monoclinic Li6NICl2 (C2/m) by r2SCAN+SOC → valence spin splitting 0.00 meV, valence spin splitting coefficient α 0.00 eV Å, conduction spin splitting 0.00 meV, conduction spin splitting coefficient α 0.00 eV Å
AgMgGaTe3 (Cm) by r2SCAN+SOC → valence spin splitting 9 meV, valence spin splitting coefficient α 0.42 eV Å, conduction spin splitting 0.00 meV, conduction spin splitting coefficient α 0.35 eV Å
Rh2TeO6 (P42/mnm) by r2SCAN+SOC → valence spin splitting 0.00 meV, valence spin splitting coefficient α 0.00 eV Å, conduction spin splitting 0.00 meV, conduction spin splitting coefficient α 0.00 eV Å
KNa2Zn2F7 (I4/mmm) by r2SCAN+SOC → valence spin splitting 0.00 meV, valence spin splitting coefficient α 0.00 eV Å, conduction spin splitting 0.00 meV, conduction spin splitting coefficient α 0.00 eV Å
rhombohedral Cs2Rb2HgP2 (R-3m) by r2SCAN+SOC → valence spin splitting 0.00 meV, valence spin splitting coefficient α 0.00 eV Å, conduction spin splitting 0.00 meV, conduction spin splitting coefficient α 0.00 eV Å
CdC4N2H4Cl2 (C2/m) by r2SCAN+SOC → valence spin splitting 0.00 meV, valence spin splitting coefficient α 0.00 eV Å, conduction spin splitting 0.00 meV, conduction spin splitting coefficient α 0.00 eV Å
monoclinic C6H5Cu2N5 (P21/c) by r2SCAN+SOC → valence spin splitting 0.00 meV, valence spin splitting coefficient α 0.00 eV Å, conduction spin splitting 0.00 meV, conduction spin splitting coefficient α 0.00 eV Å
C12H10CdCl2N6S2 (P2/c) by r2SCAN+SOC → valence spin splitting 0.00 meV, valence spin splitting coefficient α 0.00 eV Å, conduction spin splitting 0.00 meV, conduction spin splitting coefficient α 0.00 eV Å